Calculated properties

[PBE] SnZnTa₂ [Pmmm], +1.6% biaxial (001) strain at constant perpendicular cell length (remark: doubtful): mean Fermi velocity = 4.311 10⁵ m/s
[PBE] 3R-copper scandium oxide, pressure: 6 GPa (remark: doubtful): mean Fermi velocity = 1.641 10⁵ m/s
[PBEsol+D3(BJ)] In₃Li [Pm3̄m] (remark: doubtful): mean Fermi velocity = 12.52 10⁵ m/s
[LAK] LiNi [Pm-3m]: mean Fermi velocity = 4.785 10⁵ m/s
[r2SCAN] Pb₂CGe [P4̄m2] (remark: doubtful): mean Fermi velocity = 4.743 10⁵ m/s
[PBEsol] AgZnPt₂ [P4/mmm], -3% biaxial (001) strain at constant perpendicular cell length (remark: doubtful): mean Fermi velocity = 5.243 10⁵ m/s
[LDA] ordered ZnS₀.₅Se₀.₅ [P4/mmm] (remark: doubtful): mean Fermi velocity = 4.249 10⁵ m/s
[PBE] ordered EuS₀.₅Te₀.₅ [P4/mmm]: mean Fermi velocity = 1.306 10⁵ m/s, largest spin moment on one atom = 6.809 μB